the product complex of the gas-phase protolysis HfH2I2 + H2 → HfH3I + HI, singlet | ωB97X-D3(BJ) | separation of the hydrogen and iodine atoms between which the reaction forms a bond 1.62 Å | MBO(H–I) for the bond formed during the reaction 0.95
TS of the addition channel leading to Mo(OH)Cl₃I in the gas-phase reaction of MoOCl₃ with HI, doublet pathway | ωB97X-D3(BJ) | d(H–I) of the breaking bond 1.89 Å | breaking-bond H-I MBO 0.50 | bond-forming Mo···I distance 2.90 Å | Mayer bond order of the forming Mo-I bond 0.67 | bond-forming H···O distance 1.25 Å | Mayer bond order of the forming H-O bond 0.38
transition state of the gas-phase protolysis MoO2I2 + HN(CH3)2 → MoO2(N(CH3)2)I + HI, singlet PES | ωB97X-D3(BJ) | bond-forming H···I distance 1.89 Å | Mayer bond order of the forming H-I bond 0.69